Computed values

Compound	Space group	Case	Method	Calculated smallest direct gap [eV]
KTlO	C2/m	-1.2% uniaxial strain along [010]	WC	1.687